monoclinic Sr<sub>2</sub>PtIrO<sub>6</sub> in C2/m | DFT-r2SCAN | electron mass 25° off the [101] direction: 5.0 mₑ | m<sub>e</sub>* along b: 7.3 mₑ | electron mass 17° off the [10−1] direction: 15 mₑ
monoclinic CoTi<sub>4</sub>Te<sub>8</sub> in C2/m | r2SCAN+rVV10 | electronic density of states at the Fermi level N(E<sub>F</sub>): 0.47 per eV per atom
ilmenite NaSbO3 in R-3 | r2SCAN shifted to the HSE06 gap | photon energy at which the direct absorption coefficient reaches 1 μm⁻¹: 5.10 eV | theoretical absorption onset relative to the band gap: 0.41 eV | photon energy at which the direct absorption coefficient reaches 10 μm⁻¹: 5.49 eV | absorption coefficient at 589 nm from direct transitions: 0.00 per μm | theoretical maximum power conversion efficiency of a 0.5 μm thick solar cell from direct absorption: 0.0 %
hexagonal Ta<sub>2</sub>V<sub>3</sub>Rh in P6<sub>3</sub>/mmc | DFT-r2SCAN | unscreened free-carrier plasma energy ħω_p: 3.16 eV | lowest of the three principal unscreened plasma energies: 2.61 eV | position of the lowest plasmon resonance: 9.05 eV | solar energy absorption of an opaque layer: 38 % | daylight transmission at 10 nm thickness: 14 % | hyperbolic bandwidth: 0.00 eV
monoclinic Ba<sub>2</sub>Y<sub>2</sub>Ge<sub>4</sub>O<sub>13</sub> in C2/c | DFT-r2SCAN | E above hull: 0.0 meV per atom | cohesive energy of the solid: 5.78 eV atom⁻¹ | ρ: 5.23 g/cm³
NaAlH3BP2O10 in C2/c | DFT-r2SCAN | Al 3p PDOS per atom integrated over occupied states: 0.7 | normalized first moment of the occupied Al 3p projected density of states about the VBM: -4.91 eV | H 1s PDOS per atom integrated over occupied states: 0.4 | normalized first moment of the occupied H 1s projected density of states about the VBM: -6.72 eV | B 2p PDOS per atom integrated over occupied states: 1.1 | normalized first moment of the occupied B 2p projected density of states about the VBM: -6.29 eV
cubic RbAg<sub>3</sub>ZrSe<sub>4</sub> in P-43m | r2SCAN+rVV10 | E above hull: 103 meV per atom | cohesive energy of the solid: 3.80 eV atom⁻¹ | ρ: 4.89 g/cm³
orthorhombic Hf<sub>6</sub>Ru<sub>5</sub>Rh in Immm, 99Ru nuclear gamma resonance (NGR) spectrum | DFT-r2SCAN | average isomer shift relative to Ru metal: -0.10 mm/s
monoclinic Ce<sub>6</sub>PuMg<sub>2</sub> in C2/m | DFT-r2SCAN | Bader volume averaged over Ce sites: 29.5 Å^3 | Bader volume averaged over Pu sites: 21.4 Å^3 | Bader volume averaged over Mg sites: 26.5 Å^3
hexagonal HfNbB<sub>4</sub> in P6/mmm | DFT-r2SCAN | L* (CIELAB colour): 78 | redness (a*): 5 | CIE 1976 b* coordinate: 11 | colour coordinate C* (CIELAB): 12
LiSnRuO4 in Imma | DFT-r2SCAN | saturation magnetisation μ_0M_s: 0.036 T | spin polarisation at the Fermi level: -66 %
monoclinic C<sub>12</sub>H<sub>11</sub>NO<sub>3</sub> in Pc | r2SCAN+rVV10 | CBM effective mass: 4.50 mₑ
monoclinic Ba<sub>3</sub>Sn<sub>2</sub>S<sub>7</sub> in P2<sub>1</sub>/c | r2SCAN+rVV10 shifted to the HSE06 gap | photon energy at which the direct absorption coefficient reaches 1 μm⁻¹: 3.38 eV | theoretical absorption onset relative to the band gap: 0.05 eV | photon energy at which the direct absorption coefficient reaches 10 μm⁻¹: 3.78 eV | absorption coefficient at 589 nm from direct transitions: 0.00 per μm | theoretical maximum power conversion efficiency of a 0.5 μm thick solar cell from direct absorption: 1.8 %
monoclinic Mg<sub>4</sub>Cu<sub>2</sub>In<sub>3</sub> in C2/m | DFT-r2SCAN | hyperbolic bandwidth: 0.00 eV | interband ε<sub>2</sub> averaged over 800–2500 nm: 49
orthorhombic Rh<sub>2</sub>SnBi in Pmc2<sub>1</sub> | DFT-r2SCAN | stiffness matrix element C<sub>11</sub>: 184 GPa | stiffness matrix element C<sub>12</sub>: 90.7 GPa | stiffness matrix element C<sub>13</sub>: 121 GPa | stiffness matrix element C<sub>22</sub>: 143 GPa | stiffness matrix element C<sub>23</sub>: 112 GPa | stiffness matrix element C<sub>33</sub>: 219 GPa
monoclinic AgMnO<sub>2</sub> in C2/m | r2SCAN+U | Bader volume averaged over Ag sites: 18.6 Å^3 | Bader volume averaged over Mn sites: 8.1 Å^3 | Bader volume averaged over O sites: 11.9 Å^3